Computed values

Ba₄Mg₃In₂ (space group C2/m, No. 12) was studied in DFT-r2SCAN, where its volume equals 39.1 Å³ per atom.

Within DFT-r2SCAN, AuSn (space group Cmcm, No. 63) is found to have an electrons per atom (filled shells, Au 5d) of 9.6, a band centre from the Fermi level (filled shells, Au 5d) of -5.00 eV, an electrons per atom (filled shells, Sn 5s) of 1.7, a band centre from the Fermi level (filled shells, Sn 5s) of -6.89 eV, an electrons per atom (filled shells, Sn 5p) of 2.5 and a band centre from the Fermi level (filled shells, Sn 5p) of -3.64 eV.

CsGaSe₂-mC64 was studied in r2SCAN+rVV10, where its energy above hull equals 0.0 meV/atom, its cohesive energy equals 3.49 eV/atom and its density equals 4.75 g/cm³.

Within r2SCAN+rVV10 shifted to the HSE06 gap, cubic double perovskite caesium silver antimony iodide is found to have a refractive index at long wavelengths of 2.62, an electronic permittivity of 6.85, a refractive index at 589 nm of 3.75, an onset of direct absorption at 1 per μm of 2.01 eV, a calculated onset above band gap of 1.16 eV and an onset of direct absorption at 10 per μm of 2.02 eV.

GdCu5 (space group F-43m) was studied in DFT-r2SCAN, where its states at the Fermi level equals 0.46 per eV per atom.

Within r2SCAN shifted to the HSE06 gap, Mg₅TiO₄(BO₃)₂ (space group Pmc2₁, No. 26) is found to have a refractive index at 589 nm (along a) of 1.90, a refractive index at 589 nm (along b) of 1.90 and a refractive index at 589 nm (along c) of 1.88.

Within DFT-r2SCAN, Ga₃Al (space group Imm2, No. 44) is found to have a unscreened plasma energy of free electrons of 12.36 eV, a least unscreened plasma energy over polarisations of 11.70 eV, a lowest plasmon of 14.10 eV, a plasmonic quality −ε1/ε2 at 633 nm of 5.8, a sunlight absorbed by an opaque piece of 4 % and a daylight through a 10 nm film of 9 %.

Within r2SCAN+rVV10, HgAlSeBr (space group P3m1, No. 156) is found to have a hole mass (in the ab plane) of 0.63 m_e and a hole mass (along c) of 1.5 m_e.

Within DFT-r2SCAN, Na₂Cu₂F₇ (space group Imma, No. 74) is found to have a net magnetic moment of 0.00 μB per atom.

Within DFT-r2SCAN, NbMnGe (space group I4/mmm, No. 139) is found to have a net magnetic moment of 0.86 μB per atom.

Y₂AgSi₂ (space group C2/m, No. 12) was studied in DFT-r2SCAN, where its shear modulus equals 61.4 GPa, its Young's modulus equals 151 GPa, its Poisson ratio equals 0.23, its density equals 5.47 g/cm³, its hydrostatic bulk modulus equals 93.1 GPa and its universal anisotropy index equals 0.23.

Sr₂IrPt₃Si₄ (space group P4̄m2, No. 115) was studied in DFT-r2SCAN, where its states at Fermi level with spin-orbit coupling equals 0.35 per eV per atom.

C₂₄H₃₂Lu₂O₂₂ (space group P1̄, No. 2) was studied in r2SCAN+rVV10, where its volume equals 9.3 Å³ per atom.

CaYRhGa (space group Amm2) was studied in DFT-r2SCAN, where its unscreened plasma energy of free electrons equals 3.63 eV, its least unscreened plasma energy over polarisations equals 3.31 eV, its lowest plasmon equals 13.25 eV, its plasmonic quality −ε1/ε2 at 633 nm equals 0.40, its sunlight absorbed by an opaque piece equals 38 % and its daylight through a 10 nm film equals 29 %.

Mo₂Fe₃Si (space group P6₃/mmc, No. 194) was studied in DFT-r2SCAN, where its permittivity at 633 nm (ε1) equals -0.08 and its permittivity at 633 nm (ε2) equals 31.

Within r2SCAN+U shifted to the HSE06 gap, Ba₂CrMoO₆ (space group I4/mmm, No. 139) is found to have a refractive index at 589 nm (across c) of 2.54 and a refractive index at 589 nm (along c) of 2.77.

NbAs (niobium monoarsenide) (space group Pnma, No. 62) was studied in DFT-r2SCAN, where its nearest neighbours (Nb–As) equals 2.57 Å.

C₁₄H₁₂MnN₂O₄S (space group P1̄, No. 2) was studied in r2SCAN+rVV10, where its volume equals 9.7 Å³ per atom.

Within DFT-r2SCAN, Rh₂Ga₂Ge (space group P3̄m1, No. 164) is found to have a calculated band gap of 0.00 eV.

MgAl₃ (space group P6₃/mmc, No. 194) was studied in DFT-r2SCAN, where its formation energy equals 0.03 eV per atom.

Tm₅Mg₂₄ (space group I4̄3m, No. 217) was studied in DFT-r2SCAN (remark: metallic, and in good metals electrons carry most of the heat), where its bulk over shear modulus equals 1.77, its longitudinal sound speed equals 4.69 km/s, its transverse sound speed equals 2.66 km/s, its mean sound speed equals 2.96 km/s, its Debye temperature equals 306 K and its minimum lattice thermal conductivity equals 0.67 W/(m K).

La₃Zn₂Ge₃ (space group Cmcm, No. 63) was studied in DFT-r2SCAN, where its nearest neighbours (Zn–Ge) equals 2.56 Å and its nearest neighbours (La–Ge) equals 3.04 Å.

Within DFT-r2SCAN, Ba₄YSbO₈ (space group Cmmm, No. 65) is found to have a r2SCAN gap without the coupling of 3.63 eV.

Within r2SCAN+rVV10, InSbSe (space group Pm, No. 6) is found to have a bulk modulus of 22 GPa.